Simulation summary

TASK on r2SCAN+rVV10 geometries run on hexagonal 2H-MoS2 (P63/mmc) with S sites 1% occupied by O (3.7×10²⁰ dopants/cm³), bulk layered crystal, periodic array of neutral dopants, at the undoped r2SCAN+rVV10 lattice, no spin-orbit coupling (remark: not checked against measurements) finished: energy of the conduction valley at K relative to the valley between Γ and K (undoped host) = -0.071 eV, change on doping in the energy of the conduction valley at K relative to the valley between Γ and K = -0.034 eV